Task: estimate the r2SCAN with HSE06 band edges result for a substitutional Be impurity at the Al site (Be_Al) in delafossite AgAlO₂ (No. 166).
Answer: (0/-) acceptor level above the valence band 0.16 eV and (0/-) acceptor level below the conduction band 2.64 eV